Simulation summary

With MS-B86bl, we obtain for the neutral zirconium vacancy (V_Zr) in strontium zirconate in C2/m, No. 12 (supercell size: 40 atoms) a total spin magnetic moment of the cell of 4 μ_B and a highest spin moment of any atom of 0.823 μ_B.
With DFT-PBEsol, we obtain for ScPd2Cu intermetallic in I4/mmm, No. 139 a C13 of 133.6 GPa, a C33 of 196.1 GPa, a C44 of 78.35 GPa, a Poisson's ratio (Hill) of 0.331, a polycrystalline longitudinal sound velocity of 5.072 km/s and a S-wave velocity of the polycrystalline material of 2.547 km/s.
Calculations on Sc3RuGa2Zn3 intermetallic in P-62m, No. 189 with DFT-PBEsol yield a K0 of 99 GPa.
Calculations on Pb2HgO2Cl2 in C2/m, No. 12 with TPSS yield a calculated band-gap energy of 2.28 eV.
Calculations on neutral gallium on the palladium site (Ga_Pd) (13-fold site) in ordered PdGa0.25Al0.75 in R3, No. 146 (32-atom supercell, referenced to the pure elements) with MACE-MPA-0 (machine-learned potential) yield a formation energy E_f of 1.75 eV.
With DFT (r2SCAN), we obtain for ordered Hg0.75Zn0.25Se0.25Te0.75 in Pmm2, No. 25 a cell length a of 4.490 Å, a lattice parameter b of 8.978 Å and a c-axis length of 6.390 Å.
Calculations on La2PdGe2 in C2/m with DFT (r2SCAN) yield a ΔEf of -1.00 eV/atom.
Calculations on the (110) surface of Ti2CoZn in P4/mmm (6.3 Å film) with SOGGA yield a work function of 4.23 eV.
Calculations on a (100) slab of Ti3MoIr2 intermetallic in Cmmm, No. 65 (4.4 Å thick film) with SG4 yield a work function of 4.33 eV.
Calculations on the (010) surface of CaMg3Zn in P21/m (4.3 Å film) with BEEF-vdW yield a work function of 3.29 eV.
With DFT (r2SCAN), we obtain for the neutral gallium vacancy (V_Ga) (7-fold site) in CaPdGa11 intermetallic in P-1, No. 2 (supercell size: 26 atoms) an electronic DOS in a window of about ±0.4 eV centered on the Fermi energy of 0.340 states/eV per atom.
Calculations on a (100) slab of Cu8Al intermetallic in I4/mmm, No. 139 (7.6 Å thick film) with hybrid DFT (HSE06) yield a calculated band-gap energy of 0.00 eV.
With DFT-PBEsol, we obtain for Al3B2P5 in Imm2, No. 44 a ΔEf of -0.33 eV/atom.
With hybrid DFT (HSE06), we obtain for the (110) surface of CoNi2B in Cmcm (12.9 Å film) a calculated band-gap energy of 0.00 eV.
With DFT (r2SCAN), we obtain for anti-Ruddlesden-Popper Na4OI2(100) (9.3 Å thick film) a calculated smallest valence-to-conduction band gap at the same k-point of 2.733 eV.
With hybrid DFT (HSE06), we obtain for the barium copper nitride Ba2CuN2 in I4/mmm, No. 139 (remark: doubtful: it includes the strain energy of another functional's geometry) a ΔEf of -0.20 eV/atom.
With hybrid DFT (HSE06), we obtain for a slab cut parallel to the (001) plane of rhodium niobium oxide RhNbO4 (thickness t ≈ 13 Å (ordered-cell indices), Se substitution at the outermost O sites) a calculated band-gap energy of 0.92 eV.
Calculations on a molybdenum dopant on a niobium site (Mo_Nb) in A15 Nb3Rh (1-in-24 replacement) with DFT (r2SCAN) yield a cell length a of 5.140 Å, a mean dopant–neighbour distance over the 14 closest atoms of 2.973 Å and an atomic volume change ΔΩ/Ω0 of -0.497 %.
With DFT (r2SCAN), we obtain for a neutral Sr vacancy in Sr3Ta4O12 in Im-3 (38-atom cell) a mean outward NN displacement Δr around the defect of 0.079 Å and a greatest distance moved by any host atom of 0.166 Å.
Calculations on a silver dopant on a hafnium site (Ag_Hf) in cotunnite hafnium oxide (1-in-8 replacement) with DFT (r2SCAN) yield a ΔE_sub of 13.08 eV.
With DFT (r2SCAN), we obtain for the neutral platinum vacancy (V_Pt) (site 1 of 5) in WRhPt14 intermetallic in P4/mmm, No. 123 (supercell size: 32 atoms) a mean outward NN displacement Δr around the defect of -0.054 Å and a greatest distance moved by any host atom of 0.057 Å.
With DFT (r2SCAN), we obtain for a (11-20) slab of strontium chromium fluoride SrCrF6 in R-3m, No. 166 (3.6 Å thick film) a highest spin moment of any atom of 1.944 μ_B.
With PBEsol+U, we obtain for a selenium dopant on a vanadium site (Se_V) in lutetium orthovanadate in C2/c, No. 15 (1-in-4 replacement) a total spin magnetic moment of the cell of 1 μ_B and a highest spin moment of any atom of 0.269 μ_B.
Calculations on the magnesium thallium manganese fluoride MgTl2MnF6 in Fm-3m, No. 225 with PBEsol+DMFT yield a maximum long-time d-shell magnetic moment in the paramagnetic phase of 4.914 μ_B and a max. d-shell μ_inst of 4.923 μ_B.